Calculated properties

With PBE0-D3(BJ)/SMD//B3LYP-D4, we obtain for the aqueous SiH3-Br + H2O reaction (Si–Br cleavage assisted by HF) (plus 3 explicit H2O, etchant conc. 1 M, proceeding associatively) (remark: this method missed its lab check; no saddle was found, so a constrained structure stands in for it) a Gibbs free energy of the first transition state (Si-O bond formation) relative to the separated reactants at 25 °C of 29.5 kJ mol⁻¹.

With HSE06 on r²SCAN+rVV10 geometries, we obtain for planar-constrained hexagonal h-AlN with 16.7% of the cations replaced by Sc (in-plane cell vectors of the wurtzite phase's (0001) plane scaled by -3% biaxial strain, one special quasi-random Al40Sc8N48 cell) (remark: not checked against measurements) a valence-band edge referenced to that of the wurtzite film, with anion-site alignment of 1.63 eV and an E_CBM − E_CBM(wurtzite film), aligned at the anions of -0.38 eV.

With transition-state theory on rev-vdW-DF2//r²SCAN+rVV10, we obtain for the reaction Mo(PhEt)2 → Mo(PhEt)* + PhEt* (Mo(PhEt)2 = bis(ethylbenzene)molybdenum) at a full inhibitor layer of ethanol (bound by EtOH → C2H5O* + ½ H2; 6.7 per nm²) on pristine (100) surface of TiN (10 Pa gas pressure, 1.78 nm² cell) (remark: not checked against measurements; a structure isn't fully relaxed; a surface atom is drawn up, over an unknown barrier; from a constrained structure, not a true saddle; its electronic state is in doubt; the final products' energy is unknown; with estimated vibrations) a log₁₀ of the net reaction rate per surface site (s⁻¹) at 150 °C, side reactions ignored of -96.7, a log₁₀ of the net reaction rate per surface site (s⁻¹) at 250 °C, side reactions ignored of -78.6 and a log₁₀ of the net reaction rate per surface site (s⁻¹) at 350 °C, side reactions ignored of -66.2.

Calculations on CH2CHC(O)CHCHCHC* dissociation to CH2CHC(O)CHCCHC* + H* at the (111) surface of rhodium with harmonic transition-state theory on RPBE//rev-vdW-DF2 yield a log10 k_f(200 °C) in s⁻¹ of 7.4, a log10 k_f(300 °C) in s⁻¹ of 8.4, a log10 k_f(400 °C) in s⁻¹ of 9.2 and a log10 of the reverse rate coefficient in s⁻¹ per surface site at 300 °C, for unit coverages of the reacting species of 8.2.